Computed values

Within PBEsol ΔSCF on r2SCAN+rVV10 geometries, a surface Si atom (bonded to 3 N and H; 0.4 Å below the adsorbate-free surface's top heavy atom) beside intact adsorbed B2H6 on bare (0001)-oriented β-Si₃N₄ surface (coverage 0.67 per nm²) (remark: its lab check passed, but had no case like this; the surface is metastable, as it has a lower form; at best metastable, as a reacted form is lower) is found to have a core-level Si 2p3/2 binding energy (from the vacuum level of the adsorbate-free surface, calibrated to one measured line) of 107.04 eV and a core-level Si 2p3/2 binding-energy shift (relative to the substrate's own line) of 0.32 eV.

A Si atom (in SiH3; bonded to 3 H, and to Ge of the surface) of reacted Si2H6 (split into SiH3 (on Si) and SiH3 (on Ge)) on (100)-oriented Si₀.₅Ge₀.₅ with a bare surface (tilted dimers, p(2×2) superstructure) (coverage 0.82 per nm²) was studied in HSE06 ΔSCF on r2SCAN+rVV10 geometries (remark: not checked against measurements; one random arrangement of the alloy; other products may be lower), where its core-level Si 2p3/2 binding-energy shift (relative to Si bonded to 3 H and Si in gaseous Si2H6) equals -1.49 eV.

Within RPBE at r2SCAN's lattice, the Sr_La–Si_La center in A-type lanthana (charge -2, C1 symmetry) (remark: the structure may be metastable in r2SCAN) is found to have a mean distance from Si to 2 O neighbours (for the defect's Si) of 1.734 Å.

Within r²SCAN, the Oᵢ–Zr_Ga center in β-gallium(III) oxide (charge -1, on the Ga site with 6 O at 1.94 to 2.07 Å, atom: O with 2 Ga at 1.91 to 1.92 Å, 1 Zr at 2.04 Å and 4 O at 2.29 to 2.46 Å, part of the defect) is found to have a Bader charge of O (ground state) of -1.26 e.

An O atom (neighbours Ga at 1.84 Å (which has 4 O), Ga at 1.87 Å (4 O), Ga at 1.93 Å (5 O)) in amorphous gallium zinc oxide with an atomic Ga:Zn ratio of 5:1 (defect-free, quenched sample 2, 1 eV broadening, energy scale calibrated to ZnO's measured peak) was studied in LAK with a full core hole on r2SCAN geometries (remark: not checked against measurements; a learned potential made the glass), where its peak cross-section of the O K-edge absorption (1st of 3 peaks) equals 1.09 Mb, its peak cross-section of the O K-edge absorption (2nd of 3 peaks) equals 0.78 Mb and its peak cross-section of the O K-edge absorption (3rd of 3 peaks) equals 0.43 Mb.

Within r2SCAN+rVV10, the reaction O-H* + InEt2(hmds) → O-InEt2* + SiMe3(NHSiMe3) (first ligand exchange; hmds = bis(trimethylsilyl)amido) on hydroxylated bixbyite In₂O₃(111), OH_br density = 3.4 nm⁻² (br = bridging) (1.78 nm² cell) (remark: not checked against measurements) is found to have an adsorption energy before reaction (negative if bound) of -1.95 eV, a reaction energy (from the separated reactants to the separated products) of -0.06 eV, a reaction energy (from the separated reactants to the separated products, at the best site found) of -1.42 eV, a reaction energy (from the separated reactants to the adsorbed products, before desorption) of -1.85 eV and a desorption energy of the gaseous product of 1.79 eV.

Within r²SCAN, B on Ga's site next to Cu on Ga's site in zinc-blende GaAs (space group F-43m) (charge -2, Cs symmetry, local vibrational mode: the 2nd highest of 3) is found to have a harmonic wavenumber of 476 cm-1, a harmonic wavenumber (64-site cell, one k-point) of 479 cm-1 and a harmonic wavenumber (¹⁰B in place of ¹¹B at the defect's B) of 498 cm-1.

Within HISS, the Ca_Ga–Be_Ga center in hexagonal gallium nitride (net spin 1 μB at charge -1 and 0 μB at charge -2) (remark: the pair isn't bound at some charges; such values missed their lab check) is found to have an emission width at 0 K (electron capture at charge -1) of 0.46 eV and an emission width at 0 K (hole capture at charge -2) of 0.45 eV.

Within PBEsol on rescaled r2SCAN geometries, a freestanding nanowire (growth direction [100], diameter 2.04 nm) of iridium (Ir) (space group Fm3̄m) (88 atoms per repeat, 300 K, current along the wire) (remark: not checked against measurements) is found to have a ballistic conductance of 37.9 G₀, a ballistic conductance per cross-sectional area of 0.909 ×10¹⁵ S/m², a ratio to the bulk's ballistic conductance per area of 0.442 and a ratio to the bulk's conductivity (at the same constant relaxation time) of 0.168.

Within harmonic transition-state theory on r2SCAN+rVV10//rev-vdW-DF2, the elementary step SiH₃N(CH₃)₂* → SiH₂N(CH₃)₂* + H* on tetragonal MoSi₂(112) (Si termination) with N(CH₃)₂ pre-adsorbed at 4.0 per nm² (1.24 nm² cell) (remark: the same calculation in rev-vdW-DF2 missed its lab check on clean surfaces' barriers; the surface itself rearranges; may be too fast, as any rise to the separated fragments isn't counted) is found to have a log10 of the forward rate constant in s⁻¹ (200 °C) of -0.3, a log10 of the forward rate constant in s⁻¹ (300 °C) of 1.6, a log10 of the forward rate constant in s⁻¹ (400 °C) of 3.0 and a log10 of the reaction probability per collision from the gas (300 °C, if the layer doesn't block it) of -11.6.

Within PBEsol (partly with r2SCAN force constants) + T-matrix, a La_B center in zinc-blende boron phosphide (charge +1, 1 unpaired electron, La relaxed off the site) (remark: not checked against measurements; leaves out scattering by the defect's spin or reorientation; rough, as its electronic state depends on the k-points; sensitive to a small gap between the defect's levels) is found to have a lowest resonant phonon-scattering frequency (sharp or broad, from the scattering phase shifts) of 1.7 THz.

Within harmonic transition-state theory on RPBE//rev-vdW-DF2, the reaction Al(N(CH3)2)2* → Al(N(CH3)2)* + N(CH3)2* on Al-terminated D023-ZrAl3(110) is found to have a log10 of the forward rate constant in s⁻¹ (200 °C) of 5.0, a log10 of the forward rate constant in s⁻¹ (300 °C) of 6.5, a log10 of the forward rate constant in s⁻¹ (400 °C) of 7.6 and a log10 of the backward rate constant in s⁻¹ (300 °C, per site at unit coverages) of 6.9.

A Zn atom (neighbours O at 1.90, 2.00 and 2.05 Å; H at 1.62 Å; nearest metal In at 2.75 Å; 1.62 Å from the defect) at an O vacancy holding one H (charge -1; as H on metal; the missing O was bonded to 3 In and 1 Zn; nearest metals In at 2.0 Å, In at 2.0 Å, Zn at 2.3 Å, In at 2.5 Å and In at 3.7 Å) in amorphous phase of In-Ga-Zn-O with 5:1:3 cation stoichiometry was studied in LAK on r2SCAN geometries (remark: such values missed their lab check; a learned potential made the glass; it may ionize in a larger cell; metals trap two of the electrons, and in HSE06 such forms are almost never as stable as charge +1; the sign means little, as η is near 1), where its quadrupole coupling C_Q of ⁶⁷Zn equals -17.4 MHz and its field-gradient asymmetry η equals 0.94.

One Kr atom in Al₃O₃N in non-crystalline form (at one cell's bottleneck, in a ring of 6 Al, 3 N and 3 O atoms, centred 1.59 Å from the nearest atom of the undisturbed glass, closest contact Kr to Al 2.43 Å) was studied in r2SCAN on r2SCAN+rVV10 geometries (remark: not checked against measurements; a learned potential made the glass; bonds of the glass change; one of the path's saddles is unconfirmed, so the barrier may be too low; a lower path may be missing), where its barrier to permeation (highest point of the easiest path through the glass, relative to the free gas) equals 7.03 eV and its barrier to diffusion (highest point of the easiest path through the glass, relative to the lowest site) equals 5.07 eV.

Within rev-vdW-DF2 with HSE06 band edges, Ca on Hf's site in HfZrO4 (space group P-1) (an ordered alloy, with the pure elements as reservoirs) (remark: not checked against measurements) is found to have a formation energy with Fermi level in mid gap of 3.25 eV and a most stable charge with Fermi level in mid gap of -2 e.

Within rev-vdW-DF2, Sb_4 cluster on monolayer MoTe₂ (unreacted with the surface) (remark: the same calculation in r2SCAN+rVV10 missed its lab check) is found to have an energy of the heaped or upright form less the flat-lying form of -1.61 eV.

the reaction Ni(CH2CHCH2)(Cp)* → Ni(Cp)* + CH2CHCH2* on Si-terminated NiSi2(111) precovered with 2.6 N(CH3)2 per nm² (1.15 nm² cell) was studied in rev-vdW-DF2, where its Ni-C distance in the transition state (breaking bond) equals 3.07 Å, its magnitude of the transition state's imaginary frequency (rigid slab) equals 67 cm-1, its net Bader charge on the adsorbate in the transition state equals -0.85 e and its zero-point correction to the forward barrier equals -0.04 eV.

diffusion of subsurface F toward the Sc-terminated ScSi(010) surface (axes c < a < b, the most weakly bound atom of an adsorbed layer of 10.3 F atoms/nm² (6 per cell), with the others left on the surface, from its most stable site 2.15 to 4.3 Å deep to that up to 2.15 Å deep) was studied in BEEF-vdW on rescaled rev-vdW-DF2 geometries (remark: not checked against measurements; a whole plane shifted sideways, so it may depend on the slab's size; the saddle leads to a state with a displaced host atom; the saddle leads to a state with another adatom moved), where its overall barrier (without zero-point energy) equals 1.06 eV.

Within vdW-DF2, SiH3N(CH3)2/Nb(110) (clean surface) (coverage 0.81 per nm², reacted: split into SiC2H6N (on Nb) and 3 × H (on Nb), 2 Si-H and 1 C-H bonds opened) (remark: the same calculation in r2SCAN+rVV10 missed its lab check; other products may be lower) is found to have a reactive adsorption energy from the gas (negative if exothermic) of -2.71 eV.

Within TASK, In-deficient site (V_In) with 2 H added, close to the a-HfO₂/a-In₂O₃ interface (3.0 Å into the amorphous In2O3 from interface 1) (remark: one site in one model; the glass itself may hold the carrier; includes a wider rearrangement of the stack; the same calculation in HSE06 missed its lab check) is found to have a transition level above valence band of amorphous In2O3 (+5/+1) of 0.00 eV, a transition level above valence band of amorphous In2O3 (+3/+1) of 0.07 eV and a transition level above valence band of amorphous In2O3 (+1/-1) of 1.29 eV.

Within r2SCAN+rVV10//rev-vdW-DF2, PH(ads) on RuAl(110) with Al/Ru termination (remark: the same calculation in rev-vdW-DF2 missed its lab check; the slab's lower magnetic state isn't used) is found to have a formation energy (against PH3(g) and H2(g)) of -1.91 eV.

a short-circuited TiN(111)/Hf₀.₅Zr₀.₅O₂(001)/TiN(111) capacitor with a polar Pca2_1 film and N-terminated electrodes (8 cation planes thick, ordered alloy, rock-salt TiN strained to fit the film, abrupt single-domain model, polarization counted from cubic fluorite, with 1 O added for each outermost cation at its top interface, at the top electrode) was studied in TASK on r2SCAN+rVV10 geometries (remark: the same calculation in r2SCAN+rVV10 missed its lab check; an electrode reconstructed; sensitive to spin; includes any change in the interface's bonding), where its change in the electron barrier on polarization switching (pointing away from the electrode minus toward it) equals 1.66 eV.

the transition state of the gas-phase protolysis B(CH3)3 + PH3 → CH3B(CH3)PH2 + CH4 (singlet path) was studied in ωB97X-D3(BJ), where its magnitude of the imaginary frequency equals 1007 cm-1, its B-H distance (additional bond between the two reactants) equals 1.30 Å, its B-H Mayer bond order (additional bond between the two reactants) equals 0.28 and its total Hirshfeld charge on the first reactant's atoms equals -0.10 e.

hydrogen interstitial (H_i) in a-In-Mg-Zn-O with In:Mg:Zn = 3:1:2 (12 sampled sites that can trap electrons, Fermi level at the conduction band minimum) was studied in HISS (remark: a learned potential made the glass; not checked against measurements), where its share of sites whose stable charge is +1 equals 100 %.

Within rev-vdW-DF2//r2SCAN+rVV10, the ligand transfer F* + HBr → Br* + HF, which hands Br to a top In atom (originally bonded to 6 F) on (011̄2) InF₃ surface (1.17 nm² cell) (remark: not checked against measurements) is found to have an energy of the most strongly bound state found (relative to the separated reactants) of -1.58 eV and a reaction energy (from the most strongly bound state found to the separated products) of 1.05 eV.

Within HSE06 (relaxed in HSE06), H interstitial in low-density amorphous InGaZnO₄ (5.24 g/cm³) (168-atom sample no. 7, Fermi level at the conduction band minimum, against ½H2) (remark: a learned potential made the glass; not checked against measurements) is found to have a formation energy at the most stable site (charge +1) of -1.04 eV and a formation energy at the most stable site (charge -1, counting only the hydride at -1) of 0.12 eV.

H₂ on acac-precovered Mo(110) (2.3 acac/nm²) (1.75 nm² cell, acac: acetylacetonate) was studied in RPBE//rev-vdW-DF2 (remark: the same calculation in rev-vdW-DF2 missed its lab check on clean surfaces; the layer has a lower arrangement that the search missed), where its adsorption energy (negative if bound) equals -0.07 eV.

Within r2SCAN+rVV10, the reaction O-H* + SiH2Cl2 → O-SiH2Cl* + HCl (first ligand exchange) on hydroxylated α-Al2O3(0001), with 5.1 terminal OH and 5.1 bridging OH per nm² (1.37 nm² cell) is found to have a length of the new Si-O bond in the product of 1.60 Å.

Within r2SCAN with semicore states, an O atom (bonded to 1 In, 2 Ga and 1 Zn at 1.89 to 2.13 Å) in amorphous phase of In-Ga-Zn-O with 2:3:1 cation stoichiometry (defect-free, quenched sample 5) (remark: such values missed their lab check; a learned potential made the glass) is found to have a quadrupole coupling C_Q of ¹⁷O of -2.13 MHz.

Within HSE06, near-interfacial oxygen vacancy in the SiO₂/Ge(001) system (2.8 Å into the amorphous SiO2 from interface 2, at a site bonded to 2 Si, Fermi level at the VBM of Ge, against O2 molecules) (remark: one site in one model; not converged with the cell's size; not checked against measurements) is found to have a formation energy (charge +2) of 7.49 eV.

Within HSE06 on r2SCAN geometries, a Zn atom (with a share of the trapped electrons; neighbours O at 2.00, 2.03 and 2.06 Å; nearest metal Zn at 2.53 Å; 1.88 Å from the defect) at an O vacancy holding one H (charge -1; as H on metal; the missing O was bonded to 4 Zn; nearest metals Zn at 1.7 Å, Zn at 1.8 Å, Zn at 1.9 Å, Zn at 2.1 Å and Zn at 3.2 Å) in amorphous In-Zn oxide (In:Zn = 1:5) (remark: such values missed their lab check; a learned potential made the glass; it may ionize in a larger cell; metals trap two of the electrons, and in HSE06 such forms are almost never as stable as charge +1) is found to have a quadrupole coupling C_Q of ⁶⁷Zn of -12.9 MHz and a field-gradient asymmetry η of 0.27.

The reaction Si-Si + NH3 → Si-NH2 + H-Si of one molecule with one Si-Si bond in amorphous SiO_x (x = 1.75) in a supercell of composition Si₄₀O₇₀ (at one 2.35 Å bond picked as typical, with the attacked Si bonded to 3 O and 1 Si, and the leaving Si to 3 O and 1 Si at angles of 102°, 103° and 132° to the bond) was studied in rev-vdW-DF2 on r2SCAN+rVV10 geometries (remark: not checked against measurements; the glass is a bond-switching model), where its energy of the molecule beside the bond before it reacts (relative to the free gas and the empty glass) equals -0.50 eV.